Computed values

Crystal & Space group & System & Theory & N(E) within ~0.4 eV of EF [states/eV per atom] \\
\hline
tetragonal tungsten disilicide & I4/mmm & neutral silicon vacancy defect, supercell size: 27 atoms & PBEsol & 0.339 \\